Simulation summary

PBEsol predicts that the band of the antisymmetric Mg-F stretch of F bonded to three Mg (mixed with the Mg-F stretch of F bonded to three Mg; motion of the slab's own bonds; 15 modes per cell) on fluorinated MgO(111), with 13.1 bridging F per nm² (0.9 nm² supercell) has a mean length of the stretching bonds of 1.969 Å.
r²SCAN+rVV10 gives the band of the O-H stretch of hydrogen-bonded OH bonded to Si (2 modes per cell) at the reacting site before the step Hf-O-H* + ZnEt2 → Hf-O-ZnEt* + C2H6 (earlier: HfCl4 binds at O-H and loses Cl as HCl, then H2O replaces the grafted group's Cl with OH, releasing HCl (three times)) on α-cristobalite SiO2(101) surface with 4.9 single silanol groups per nm² (1.6 nm² supercell) a mean length of the stretching bonds of 0.983 Å, a Cartesian force constant between the bond's two atoms (along the bond) of 39.5 eV/Å² and a hydrogen-bond length from H to O of 1.77 Å.